Calculations on triclinic AuZnAg2Cl6 (P1) with r2SCAN+rVV10 shifted to the HSE06 gap yield a refractive index (589 nm, 13° from c) of 1.60, an index of refraction at 47° to the a-axis for a wavelength of 589 nm of 1.94 and a refractive index at 589 nm in a direction 35° from the b axis of 2.20.

Calculations on monoclinic Bi2HoK3Se6 (C2/m) with r2SCAN+rVV10 shifted to the HSE06 gap yield an index of refraction at 589 nm for light polarized perpendicular to the ab-plane of 2.76, a refractive index n_a at 589 nm of 3.18 and a refractive index n_b at 589 nm of 3.18.

With r2SCAN+rVV10 shifted to the HSE06 gap, we obtain for C2H6Cl3O2Ta (P-1) a refractive index at 589 nm in a direction 23° from the b axis of 1.79, a refractive index (589 nm, 10° from c) of 1.86 and an index of refraction at 15° to the a-axis for a wavelength of 589 nm of 1.93.

With r2SCAN+rVV10 shifted to the HSE06 gap, we obtain for NbO2I (Pnma) a refractive index n_a at 589 nm of 3.03, a refractive index n_b at 589 nm of 2.79 and a real part of the refractive index for E ∥ c at 589 nm of 2.79.

Calculations on rhombohedral K2As (R-3m) with r2SCAN+rVV10 shifted to the HSE06 gap yield an index of refraction at 589 nm for light polarized perpendicular to the c-axis of 2.22 and a real part of the refractive index for E ∥ c at 589 nm of 3.36.

With r2SCAN shifted to the HSE06 gap, we obtain for monoclinic ScBiO3 a refractive index n_b at 589 nm of 2.30, a refractive index (589 nm, 33° from c) of 2.34 and an index of refraction at 52° to the a-axis for a wavelength of 589 nm of 2.37.

Calculations on tetragonal BeSe (P42/mnm) with r2SCAN shifted to the HSE06 gap yield an index of refraction at 589 nm for light polarized perpendicular to the c-axis of 2.40 and a real part of the refractive index for E ∥ c at 589 nm of 2.36.

With r2SCAN shifted to the HSE06 gap, we obtain for orthorhombic ScYSe3 (Pnma) a refractive index n_a at 589 nm of 3.20, a refractive index n_b at 589 nm of 3.10 and a real part of the refractive index for E ∥ c at 589 nm of 3.08.

Calculations on WMoTe4 (Cmm2) with r2SCAN shifted to the HSE06 gap+SOC yield a refractive index n_a at 589 nm of 4.92, a refractive index n_b at 589 nm of 3.75 and a real part of the refractive index for E ∥ c at 589 nm of 4.77.

Calculations on tetragonal Sn2BaP2 (P42mc) with r2SCAN+rVV10 shifted to the HSE06 gap yield an index of refraction at 589 nm for light polarized perpendicular to the c-axis of 4.27 and a real part of the refractive index for E ∥ c at 589 nm of 3.89.

With r2SCAN+U+rVV10 shifted to the HSE06 gap, we obtain for trigonal InMnTlBr6 (P-31c) an index of refraction at 589 nm for light polarized perpendicular to the c-axis of 2.05 and a real part of the refractive index for E ∥ c at 589 nm of 2.06.

Calculations on orthorhombic CuTbPbSe3 (Pnma) with r2SCAN shifted to the HSE06 gap yield a refractive index n_a at 589 nm of 3.47, a refractive index n_b at 589 nm of 3.69 and a real part of the refractive index for E ∥ c at 589 nm of 3.44.

Calculations on orthorhombic AlLaBaO4 (P212121) with r2SCAN shifted to the HSE06 gap yield a refractive index n_a at 589 nm of 1.91, a refractive index n_b at 589 nm of 1.95 and a real part of the refractive index for E ∥ c at 589 nm of 1.93.

With r2SCAN+rVV10 shifted to the HSE06 gap, we obtain for triclinic S2BrCl (P1) an index of refraction at 589 nm approximately perpendicular to the bc-plane of 1.99, a refractive index (589 nm, 14° from c) of 2.17 and a refractive index at 589 nm in a direction 13° from the b axis of 2.55.

With r2SCAN shifted to the HSE06 gap, we obtain for rhombohedral NbInO3 (R-3) an index of refraction at 589 nm for light polarized perpendicular to the c-axis of 2.74 and a real part of the refractive index for E ∥ c at 589 nm of 2.58.

Calculations on (NH4)2C6O8N6 (C2/m) with r2SCAN+rVV10 shifted to the HSE06 gap yield a refractive index (589 nm, 47° from c) of 1.58, an index of refraction at 23° to the a-axis for a wavelength of 589 nm of 2.52 and a refractive index n_b at 589 nm of 4.21.

Calculations on Na6U2Mo4O21 (P-1) with r2SCAN shifted to the HSE06 gap yield a refractive index at 589 nm in a direction 39° from the b axis of 1.95, an index of refraction at 30° to the a-axis for a wavelength of 589 nm of 1.97 and a refractive index (589 nm, 45° from c) of 2.02.

Calculations on ZnBeS2 (Cm) with r2SCAN shifted to the HSE06 gap yield a refractive index n_b at 589 nm of 2.32, a refractive index n_a at 589 nm of 2.33 and an index of refraction at 589 nm for light polarized perpendicular to the ab-plane of 2.36.

Calculations on KAs2Se4 (P-1) with r2SCAN+rVV10 shifted to the HSE06 gap yield a refractive index at 589 nm in a direction 28° from the b axis of 3.03, a refractive index (589 nm, 44° from c) of 3.91 and an index of refraction at 31° to the a-axis for a wavelength of 589 nm of 4.61.

Calculations on Ba6Ge2O (P21/c) with r2SCAN shifted to the HSE06 gap yield a refractive index n_a at 589 nm of 2.76, a refractive index n_b at 589 nm of 3.01 and an index of refraction at 589 nm for light polarized perpendicular to the ab-plane of 2.95.

Calculations on triclinic C14H10N4 (P-1) with r2SCAN+rVV10 shifted to the HSE06 gap yield a refractive index at 589 nm in a direction 28° from the b axis of 1.60, an index of refraction at 29° to the a-axis for a wavelength of 589 nm of 1.96 and a refractive index (589 nm, 37° from c) of 2.29.

With r2SCAN shifted to the HSE06 gap, we obtain for orthorhombic RhZnF7 (Imma) a refractive index n_a at 589 nm of 1.92, a refractive index n_b at 589 nm of 2.02 and a real part of the refractive index for E ∥ c at 589 nm of 2.05.

With r2SCAN shifted to the HSE06 gap, we obtain for monoclinic CrCuBaSe3 (P21/m) an index of refraction at 23° to the a-axis for a wavelength of 589 nm of 3.16, a refractive index n_b at 589 nm of 3.37 and a refractive index (589 nm, 41° from c) of 3.59.

Calculations on tetragonal GaFe2AgTe4 (I-42m) with r2SCAN+rVV10 shifted to the HSE06 gap yield an index of refraction at 589 nm for light polarized perpendicular to the c-axis of 3.37 and a real part of the refractive index for E ∥ c at 589 nm of 3.43.